First-principles data

## Ge3C (11-20) (space group P-6m2), 5.5 Å film
revPBE results
remark: doubtful
N(E) within ~0.2 eV of E_F: 0.214 states/eV per atom

## cuprostibite (dicopper antimonide), (100) facet, 5.9 Å film
vdW-DF2 results
N(E) within ~0.2 eV of E_F: 0.576 states/eV per atom

## molybdenum digermanide, film, in (001) orientation,, about 8 Å thick, with Al for the outermost Ge
PBEsol results
N(E) within ~0.2 eV of E_F: 0.848 states/eV per atom

## Cu3Al (010) (space group P21/m), 8.1 Å film
PBEsol results
remark: doubtful
N(E) within ~0.2 eV of E_F: 0.322 states/eV per atom

## InAlAs2 (space group P-3m1)
PBEsol results
N(E) within ~0.2 eV of E_F: 0.378 states/eV per atom
⟨v_F⟩: 6.646 10⁵ m/s

## WMo (110) (space group Cmme), 7.7 Å film
LDA results
N(E) within ~0.2 eV of E_F: 0.885 states/eV per atom

## In2GaN2As (space group P3m1)
PBE+D3(BJ) results
N(E) within ~0.2 eV of E_F: 0.198 states/eV per atom

## MgIn3 (111) (space group Pm-3m), 10.7 Å film
PBEsol+D3(BJ) results
remark: doubtful
N(E) within ~0.2 eV of E_F: 0.344 states/eV per atom

## VWSi4 (space group C2/m)
PBE results
N(E) within ~0.2 eV of E_F: 0.336 states/eV per atom

## W4Mo (space group C2/m)
r2SCAN+rVV10 results
N(E) within ~0.2 eV of E_F: 0.423 states/eV per atom

## L12 Ni3Pd (111) (space group Pm-3m), 8.4 Å film
WC results
N(E) within ~0.2 eV of E_F: 1.856 states/eV per atom
spin polarization P close to the Fermi level: -83.23 %
largest local spin magnetic moment μ_spin: 0.753 μB

## hcp cobalt (0001) (space group P63/mmc), 18.1 Å film
PW91 results
N(E) within ~0.2 eV of E_F: 0.923 states/eV per atom
spin polarization P close to the Fermi level: -66.33 %
largest local spin magnetic moment μ_spin: 1.684 μB

## AlNbN2 (11-20) (space group R-3m), 7.2 Å film
LDA results
N(E) within ~0.2 eV of E_F: 0.342 states/eV per atom

## HfTi2Fe (space group P4/mmm)
WC results
N(E) within ~0.2 eV of E_F: 1.040 states/eV per atom
⟨v_F⟩: 3.037 10⁵ m/s

## Fe2Ni3, film, in (100) orientation,, about 7 Å thick ({211} on the underlying cubic axes)
PBE results
N(E) within ~0.2 eV of E_F: 1.127 states/eV per atom
spin polarization P close to the Fermi level: -71.77 %
largest local spin magnetic moment μ_spin: 2.834 μB

## PtNiSi (110) (space group F-43m), 7.7 Å film
PBEsol results
N(E) within ~0.2 eV of E_F: 0.528 states/eV per atom

## HfTiSi4 (010) (space group Amm2), 5.4 Å film
PBEsol results
N(E) within ~0.2 eV of E_F: 0.829 states/eV per atom

## HfZr2N3 (001) (space group I4/mmm), 13.7 Å film
r2SCAN results
N(E) within ~0.2 eV of E_F: 0.325 states/eV per atom

## TiVO4 (100) (space group I-4m2), 5.7 Å film
PBE results
N(E) within ~0.2 eV of E_F: 0.249 states/eV per atom
spin polarization P close to the Fermi level: 71.91 %
largest local spin magnetic moment μ_spin: 0.833 μB

## RuNi (100) (space group C2/m), 4.2 Å film
PBE results
N(E) within ~0.2 eV of E_F: 1.779 states/eV per atom

## AgCu2Sn (11-20) (space group P-6m2), 4.1 Å film
PBEsol results
N(E) within ~0.2 eV of E_F: 0.360 states/eV per atom

## C40 tantalum digermanide (0001), 4.5 Å film
r2SCAN results
N(E) within ~0.2 eV of E_F: 0.574 states/eV per atom

## monoclinic CoGe (space group C2/m)
r2SCAN results
N(E) within ~0.2 eV of E_F: 0.524 states/eV per atom

## Sc2V (11-20) (space group P-6m2), 11.7 Å film
PBEsol results
N(E) within ~0.2 eV of E_F: 1.096 states/eV per atom
spin polarization P close to the Fermi level: -25.44 %
largest local spin magnetic moment μ_spin: 2.131 μB